PBE0-D3(BJ)//ωB97X-D3(BJ) gives the gas-phase dissociative electron attachment e⁻ + TaCl4(OEt) → TaCl4⁻ + OEt (remark: not checked against measurements; a ground state's spin is unsure; a structure keeps a stray imaginary mode) an E_th (thermochemical, 0 K) of 2.15 eV.

PBE0-D3(BJ)//ωB97X-D3(BJ) gives the gas-phase ion-pair formation e⁻ + ZrCpH3 → ZrH3⁺ + Cp⁻ + e⁻ (remark: not checked against measurements) an E_th (thermochemical, 0 K) of 10.35 eV.

r²SCAN-D4//ωB97X-D3(BJ) predicts that the reaction SnFCl2(g) + e⁻ → SnFCl⁺(g) + Cl⁻(g) + e⁻ (remark: not checked against measurements) has an E_th (thermochemical, 0 K) of 8.62 eV.

r²SCAN-D4//ωB97X-D3(BJ) gives the gas-phase dissociative ionization e⁻ + HCOOH → HCO⁺ + OH + 2 e⁻ (parent molecule: formic acid) an E_th (thermochemical, 0 K) of 12.99 eV.

r²SCAN-D4//ωB97X-D3(BJ) gives the gas-phase dissociative ionization e⁻ + SiH2(OEt) → SiH(OEt)⁺ + H + 2 e⁻ (remark: not checked against measurements) an E_th (thermochemical, 0 K) of 10.57 eV.

CCSD(T)//ωB97X-D3(BJ) predicts that RuO2⁺ formation from gas-phase RuO3 (e⁻ + RuO3 → RuO2⁺ + O + 2e⁻) (remark: not checked against measurements; some of this molecule's thresholds have a large triples correction) has an E_th (thermochemical, 0 K) of 14.41 eV.

ωB97M-V//ωB97X-D3(BJ) predicts that the gas-phase dissociative electron attachment e⁻ + SiPhCl2 → SiPhCl + Cl⁻ (remark: not checked against measurements) has an E_th (thermochemical, 0 K) of -0.45 eV.

r²SCAN-D4//ωB97X-D3(BJ) predicts that the gas-phase dissociative electron attachment e⁻ + RuCpEt(CO) → RuEt(CO)⁻ + Cp (remark: not checked against measurements; a ground state's spin is unsure) has an E_th (thermochemical, 0 K) of 3.04 eV.

PBE0-D3(BJ)//ωB97X-D3(BJ) gives the gas-phase dissociative ionization e⁻ + SbCl2(SMe) → SbCl2⁺ + SMe + 2 e⁻ (remark: not checked against measurements) an E_th (thermochemical, 0 K) of 10.84 eV.

PBE0-D3(BJ)//ωB97X-D3(BJ) gives the gas-phase dissociative ionization e⁻ + HfMe(NMe2)2 → Hf(NMe2)2 + CH3⁺ + 2 e⁻ (remark: not checked against measurements) an E_th (thermochemical, 0 K) of 13.05 eV.

CCSD(T)//ωB97X-D3(BJ) gives the gas-phase dissociative ionization e⁻ + SiH2(NHtBu) → SiH(NHtBu) + H⁺ + 2 e⁻ (remark: not checked against measurements) an E_th (thermochemical, 0 K) of 15.70 eV.

r²SCAN-D4//ωB97X-D3(BJ) predicts that the gas-phase dissociative ionization e⁻ + Hdmap → (CH3)2NCH2C(CH3)OH + H⁺ + 2 e⁻ (parent molecule: 1-dimethylamino-2-propanol) has an E_th (thermochemical, 0 K) of 17.22 eV.